Simulation summary

Within RPBE//rev-vdW-DF2, the surface reaction Al(CH3)2* + CuI* → Al(CH3)2I* + Cu* on an Al/Cu-terminated θ-CuAl2(101) slab (remark: this method puts whole depositions too far uphill; an adsorbate has partly split) is found to have a reaction energy (each species adsorbed separately) of 0.11 eV.
Within optB88-vdW//rev-vdW-DF2, the dissociation step *CHCHCCHCHCHC → *CCHCHCHC + *C2H2 on the (100) facet of Rh (remark: not checked against measurements) is found to have a reaction energy (each species adsorbed separately) of -0.13 eV.
the reaction Al(C2H5)3* + RuF5* → Al(C2H5)3F* + RuF4* on Al/Ru-terminated RuAl(110) was studied in rev-vdW-DF2 (remark: this method puts whole depositions too far uphill; a bond is so stretched that an adsorbate may be little more than its pieces), where its reaction energy (each species adsorbed separately) equals -1.28 eV.
Within rev-vdW-DF2, the reaction Ti(CH3)2Cp2* + H* → Ti(CH3)Cp2* + CH4* on Si-terminated C49-TiSi2(021) (axes a < c < b) (remark: this method puts whole depositions too far uphill) is found to have a reaction energy (each species adsorbed separately) of -0.08 eV.